crystal & space group & system & method & remark & result \\
\hline
CH3CHCH3* → CH3CHCH2* + H* on the Si/Ti-terminated C54-TiSi2(131) surface (lattice parameters a < b < c) & - & - & optB88-vdW//rev-vdW-DF2 & the same calculation in rev-vdW-DF2 missed its lab check & forward barrier Ea,fwd, referenced to the adsorbed reactant 0.69 eV \\
alpha-Al2O3 & R-3c & Ga on Al's site next to a vacancy of O, charge +1, spin 1/2, about C1 symmetry, nucleus: Ga with 5 O at 1.90 to 2.06 Å, part of the defect and with the most spin & PBEsol on HSE06 geometries & this charge is never the stable one; the isotropic part lacks core polarization & isotropic hf interaction constant a of ⁶⁹Ga 1268 MHz; dipolar hyperfine coupling T(⁶⁹Ga) (A∥ = A_iso + 2T) 52.2 MHz \\
luzonite Ga3AlAs4 & P-43m & Au on Ga's site, an ordered alloy & r2SCAN with HSE06 band edges & - & 0–0 transition energy for hole capture starting from charge state -2 0.86 eV; dFC (hole capture, initial charge state -2) 0.15 eV; ⟨ħω⟩ (h⁺ capture, initial q = -2) 21 meV; lower bound on the Huang–Rhys factor S for hole capture in charge state -2 7.2; classical energy barrier for hole capture by multiphonon emission at charge -2 0.83 eV; emission linewidth at 300 K for hole capture by the -2 charge state 0.21 eV \\
W diffusion along the Σ7 (0001) twist grain boundary in hcp Ru & - & - & RPBE & the same calculation in r2SCAN missed its lab check & total activation energy for diffusion along [3-1-20] 3.27 eV; total activation energy for diffusion along [-15-40] 3.27 eV; minimum activation energy over directions, referenced to bulk diffusion -1.64 eV; difference between grain-boundary and bulk activation energies plus segregation energy (lowest-barrier direction) -1.75 eV \\
initially clean asymmetric-dimer Ge(100)-p(2×2) with F added to a coverage of 6.3 × 10¹⁴ atoms/cm² & - & recoil ejection of GeF from the surface, kick along the outward normal to the group GeF as a whole, which has 3 Ge-Ge bonds to the surface and whose Ge lies 1.64 Å below the highest atom, 1.28 nm² cell at 0 K, one trajectory after a recoil of 6.209 eV & r2SCAN molecular dynamics & - & vertical displacement of GeF at 15.37 fs 0.54 Å; vertical displacement of GeF at 31.95 fs 1.06 Å; vertical displacement of GeF at 50.79 fs 1.54 Å; vertical displacement of GeF at 73.67 fs 2.05 Å; vertical displacement of GeF at 96.55 fs 2.52 Å; vertical displacement of GeF at 122.71 fs 3.00 Å \\
AlN(0001) with 3/4 ML of F (1 ML = one per top-layer Al atom) & - & surface Al atom (bonded to 3 N, and to C of the adsorbate; 1.8 Å below the adsorbate-free surface's top heavy atom) beside reacted InMe3 (split into C2H6In (on Al and F) and CH3 (on Al)), coverage 1.00 per nm² & r2SCAN ΔSCF on r2SCAN+rVV10 geometries & its lab check passed, but had no case like this; the slab has an unscreened polarization field; the slab's own field lowers the top's lines by roughly 0.55 eV against the substrate's; other products may be lower & Al 2p3/2 chemical shift referenced to the substrate's own Al 2p3/2 line 0.36 eV; Al 2p3/2 BE shift from the substrate line (initial-state part only) 0.34 eV \\
Zn–S bond cleavage in Zn(OH)(H2O)2-SH (a cluster model of ZnS) by H3PO4 in aqueous solution & - & 3 further explicit waters, etchant at 1 mol/L, an alternative to the lowest path found, a path on which the metal first binds the new group & ωB97M-V/C-PCM//B3LYP-D4 & this method missed its lab check; the metal has fewer neighbors than in many solids, so may react far more easily than its film; the metal may hold too few waters; ωB97M-V's barriers on metals are below measured ones & Gibbs free energy of activation ΔG‡ at 25 °C for the greatest climb from the reactants or any previously reached minimum 72.2 kJ mol⁻¹ \\
gas-phase protonolysis WO2Cl2 + CH3CH(CH3)OH → WO2(CH3CH(CH3)O)Cl + HCl & - & - & PW6B95-D3(BJ)//ωB97X-D3(BJ) & the same calculation in ωB97M-V missed its lab check on activation energies & ΔH‡ (298 K, singlet path, vs. separated reactants) 12.7 kJ mol⁻¹ \\
diffusion of S in the plane of the coincidence interface of Ir(111) with Si-terminated 3C-SiC(111) & - & matched at 4:3 surface cells, rotated by 30°, SiC strained by 1.9% and 1.9% & r²SCAN & this method missed its lab check; an idealized interface & segregation energy relative to the most stable site in bulk Ir (negative = favourable) -1.23 eV \\
the reaction Ni(CO)4* → Ni(CO)3* + CO* on Ni/Si-terminated NiSi(111) precovered with 3.5 CH3 per nm² & - & 1.16 nm² cell & harmonic transition-state theory on RPBE//rev-vdW-DF2 & the layer rearranges into a higher form than its reference, and a lower one may exist; may be too fast, as any rise to the separated fragments isn't counted; the reactant is unbound in this method, so this means little & log10(kf/s⁻¹) at 200 °C -2.4; log10(kf/s⁻¹) at 300 °C 0.0; log10(kf/s⁻¹) at 400 °C 1.7 \\
clean Ta(110) & - & ordered monolayer of the sulfonic acid C4H10O3S (R-SO3H → RSO3* + ½ H2, R = butyl), 4.35 molecules per nm², 1 per cell & r2SCAN+rVV10 on rev-vdW-DF2 geometries & this kind of calculation missed its lab check; such changes were mostly too negative & overlayer-induced change in work function ΔW -3.72 eV \\
a Si dangling bond (backed by one Ge, one O and one Si) with Sb in place of the Si near the interface of SiO2 on Si0.5Ge0.5(001) strained to Si & - & 0.7 Å into the Si0.5Ge0.5 from interface 2 & HSE06 & one site in one model & total spin magnetic moment (q = 0) 0.00 μB; shortest interatomic distance from the Sb atom to a bonded neighbour, O, charge state 0 1.981 Å; IAO partial charge on Sb (charge state 0) 0.62 e \\
Ni(CO) adsorbed on Al-terminated NiAl(100) & - & - & rev-vdW-DF2 & this method missed its lab check & formation energy relative to Ni(s), CH4(g), H2O(g) and H2(g) 0.49 eV \\
Si3H8* → SiH3SiH2SiH2* + H* on F-precovered, Si-terminated NbSi2(10-12) (16.3 F/nm²) & - & 1.53 nm² cell & optB88-vdW//rev-vdW-DF2 & the same calculation in rev-vdW-DF2 missed its lab check on clean surfaces' barriers; the layer has a lower arrangement that the search missed; the barrier may be far too high, as the path may not begin at the reactant's lowest pose; the surface itself rearranges; counts from the reactant's rearranged layer; the top may be too high, as its layer is in a higher form than the reactant's; may include a further rebuilding of the surface & transition-state level on the energy profile, with the gas-phase reactant as zero 1.48 eV \\
clean Cu(111) & - & Mo atom (in Cl2MoO; bonded to O and 2 Cl, and to 4 Cu of the surface) of the adsorbed product of the step MoO2Cl2 → MoOCl2* + O*, coverage 1.14 per nm² & r2SCAN ΔSCF on r2SCAN+rVV10 geometries & not checked against measurements; not fully relaxed in its magnetic state; the product may have lower forms; less sure for a transition metal in a compound & work-function-corrected Mo 3d5/2 BE shift (adsorbate-free surface Φ added) relative to Mo coordinated by 2 O and 2 Cl in gas-phase MoO2Cl2 -5.84 eV; Mo 3d5/2 initial-state CLS (vs. Mo bonded to 2 O and 2 Cl in gas-phase MoO2Cl2, adsorbate-free surface work function added) -1.75 eV; final-state (screening) part of the Mo 3d5/2 shift (relative to Mo bonded to 2 O and 2 Cl in gaseous MoO2Cl2, after adding the adsorbate-free surface's work function) -4.09 eV \\
F-atom loss on electron ionization of gaseous HfF4(CO) (products: HfF3(CO)⁺ + F + 2 e⁻) & - & - & CCSD(T)//ωB97X-D3(BJ) & not checked against measurements & thermodynamic threshold energy at 0 K 13.82 eV \\
aqueous reaction H3PO4 + Sc(OH)2(OScCl2(H2O))(H2O) → ScCl2(OP(O)(OH)2)(H2O) + Sc(OH)3(H2O) & - & undissociated molecules at 1 mol/L in pure water, no explicit solvent & r2SCAN-D4/SMD//B3LYP-D4 & checked against only a few measurements & change in Gibbs energy on reaction at 25 °C 8.5 kJ mol⁻¹ \\
reaction Ru(acac)2(CO)2* → Ru(CH3C(O)CC(CH3)O)(acac)(CO)2* + H* on Al-terminated RuAl(100) precovered with 11.2 H per nm² & - & 1.61 nm² cell, acac: acetylacetonate & harmonic transition-state theory on r2SCAN+rVV10//rev-vdW-DF2 & the same calculation in rev-vdW-DF2 missed its lab check on clean surfaces' barriers; the barrier may be far too high, as the path may not begin at the reactant's lowest pose; any barrier to entering the layer is left out; may be too fast, as any rise to the separated fragments isn't counted & log10 of the reactive uptake coefficient at 300 °C, excluding site blocking by the layer 0.0 \\
trinickel silicide (Ni3Si) & Pm-3m, #221 & Au diffusion by exchange with a vacancy, on Ni's site, paired with a vacancy of Ni & r²SCAN & - & gold Bader net charge in the minimum-energy state -0.78 e; magnetic moment of the gold atom in the minimum-energy configuration 0 μB; relaxation volume in the lowest-energy state 4.5 Å³; closest Au-Si contact in the lowest-energy structure 2.48 Å; closest Au-Ni contact in the lowest-energy structure 2.49 Å \\
aqueous conversion of [CuI2(H2O)]⁻ (distorted trigonal planar, singlet) to [CuI2]⁻ (linear, singlet) & - & balanced by liquid water & LC-ωPBE-D3(BJ)/SMD//B3LYP-D4 with no outer waters & not checked against measurements & ΔG⦵ at 25 °C -11.3 kJ mol⁻¹ \\
a-InZnO (In:Zn = 1:1) & - & O atom (bonded to 1 In and 3 Zn; 2.98 Å from the defect) at an O vacancy (charge 0; the missing O was bonded to 1 In and 2 Zn; nearest metals In at 1.2 Å, Zn at 1.8 Å, Zn at 1.8 Å, In at 3.4 Å and Zn at 3.5 Å) & r²SCAN & not checked against measurements; a learned potential made the glass; with the core hole its sign may differ & initial-state O 1s core-level binding energy shift relative to the O average in the defect-free film -0.32 eV; defect-induced initial-state shift in the O 1s binding energy of the same atom 0.01 eV \\
a single Mo adatom on monolayer 1T-PtSe2 & - & - & r2SCAN+rVV10 & - & d_min(adatom–Se) at the saddle point of the lowest-energy hopping path 2.41 Å; zTS − z_top(clean) for the lowest-barrier hop 0.99 Å; net atomic charge from Bader analysis at the saddle of the easiest hop 0.86 e; absolute Hirshfeld spin moment of the adatom at the saddle point of the easiest hop 3.37 μB \\
unpassivated Si(100) with a p(2×2) buckled-dimer reconstruction & - & reaction SiMe3(NHSiMe3) → SiMe3* + NHSiMe3* (dissociative adsorption), 1.18 nm² cell & r2SCAN+rVV10 & - & out-of-plane dipole moment change per cell from the starting surface to the transition state (outward positive) 0.67 e Å; Hirshfeld partial charge of the reacting N at the TS -0.23 e; change in the supercell's outward dipole moment upon forming the adsorbed products from the surface before the step 0.51 e Å \\
non-crystalline HfO2 carrying 6.7 OH per nm² of surface & - & surface Hf atom (bonded to 6 O, and to Cl of the adsorbate; 1.4 Å below the adsorbate-free surface's top heavy atom) beside intact adsorbed SiMe2Cl2, coverage 0.84 per nm² & r2SCAN on r2SCAN+rVV10 geometries & one small patch, and a learned potential made the glass; at best metastable, as a reacted form is lower; a bond of the surface opens & net Bader charge of the hafnium atom in the ground state 2.66 e; final-state Bader charge of Hf, including the core-hole charge 2.80 e \\
monoclinic gallium oxide & - & As-for-Ga substitution (AsGa), on the Ga site with 4 O neighbours at a mean 1.84 Å, net spin 0 μB at charge +2 and 1 μB at charge +1 & DD-r2SCAN & one charge is never the lowest (negative U); the host also self-traps holes; such barriers missed their lab check, and real ones can be far lower & classical thermal barrier for hole capture from the 1D configuration-coordinate model, starting charge state +1 0.76 eV \\
amorphous In-Ga-Zn oxide (In:Ga:Zn = 1:4:1) & - & O atom (bonded to 2 Ga and 2 Zn; 2.87 Å from the defect) at interstitial H (charge +1; as a hydroxyl; nearest metals Ga at 2.3 Å, Zn at 2.4 Å, Zn at 2.4 Å, Ga at 2.7 Å and Ga at 3.0 Å) & r²SCAN & not checked against measurements; a learned potential made the glass; without the cell's charged background, about 0.2 eV higher per unit of positive charge; with the core hole its sign may differ & initial-state O 1s core-level binding energy shift relative to the O average in the defect-free film 0.30 eV; defect-induced initial-state shift in the O 1s binding energy of the same atom -0.13 eV \\
the second transition state in the aqueous cleavage of the Si-Si bond of Si(SiH3)(OH)2-SiH3 (a cluster model of silicon) by HF2⁻ & - & 6 further explicit waters, etchant at 1 mol/L, associative path; at this point: Si-Si breaks & ωB97M-V/SMD//B3LYP-D4 & - & Si(central)–Si(leaving) Wiberg index 0.21; intrinsic atomic orbital (IAO) charge on the Si center 1.49 e; partial charge on the leaving silicon from intrinsic atomic orbital analysis -0.24 e \\
clean Rh(111) & - & C atom (in CH3; bonded to 3 H, and to 2 Rh of the surface) of the adsorbed product of the step OMe* → O* + CH3* (earlier: OMe is adsorbed alone), coverage 1.01 per nm² & r2SCAN ΔSCF on r2SCAN+rVV10 geometries & not checked against measurements; the product may have lower forms & core-level C 1s binding-energy shift (relative to C bonded to 3 H and O in gaseous MeOH, after adding the adsorbate-free surface's work function) -3.92 eV; initial-state part of the C 1s shift (relative to C bonded to 3 H and O in gaseous MeOH, after adding the adsorbate-free surface's work function) 0.29 eV; final-state (screening) part of the C 1s shift (relative to C bonded to 3 H and O in gaseous MeOH, after adding the adsorbate-free surface's work function) -4.21 eV \\
the reaction CH3* → CH2* + H* on Al-terminated Al3Ti(110) precovered with 8.6 CH3 per nm² & - & 1.4 nm² cell & optB88-vdW//rev-vdW-DF2 & the same calculation in rev-vdW-DF2 missed its lab check on clean surfaces' barriers; the layer has a lower arrangement that the search missed; the surface itself rearranges; the layer rearranges into a lower form than its reference; the layer is metastable; only an estimate, as no saddle converged & change in apparent activation energy relative to the clean surface, both measured from the gas phase 0.97 eV \\
B-niobium pentoxide & - & Se-for-O substitution (SeO), on the 8f site with 2 Nb neighbours at a mean 1.94 Å & G₀W₀@r2SCAN + r2SCAN relaxation energies & a charge may not be stable; the host's gap is unsure; not converged with the cell's size; not checked against measurements & ε(4+/5+) − Ev 2.08 eV \\
(110) surface of molybdenum with a 2×1 superstructure of oxygen in threefold hollows at half-monolayer coverage & - & C atom (bonded to 2 H, N and C; one of 4 alike) of intact adsorbed Hf(NEtMe)4, coverage 0.55 per nm² & r2SCAN ΔSCF on r2SCAN+rVV10 geometries & not checked against measurements; at best metastable, as a reacted form is lower & core-level C 1s binding-energy shift (relative to C bonded to 2 H, N and C in gaseous Hf(NEtMe)4, after adding the adsorbate-free surface's work function) -0.88 eV; initial-state part of the C 1s shift (relative to C bonded to 2 H, N and C in gaseous Hf(NEtMe)4, after adding the adsorbate-free surface's work function) 1.00 eV; final-state (screening) part of the C 1s shift (relative to C bonded to 2 H, N and C in gaseous Hf(NEtMe)4, after adding the adsorbate-free surface's work function) -1.88 eV \\
Co-doped wurtzite ZnO with Co on 25% of cation sites & - & stress-free, one quasi-random Zn36Co12O48 cell & LDA & not checked against measurements; an electronic state is unsure & unit-cell dimension a 3.169 Å; lattice parameter c 5.146 Å \\